r2SCAN+rVV10 predicts that the ligand transfer F* + AlCl(CH3)2 → Cl* + AlF(CH3)2, which hands Cl to a top Sn atom (originally bonded to 6 F) on (001) SnF4 surface (cell area 1.65 nm²) has a Cl-Sn distance of the newly formed bond in the product of 2.27 Å.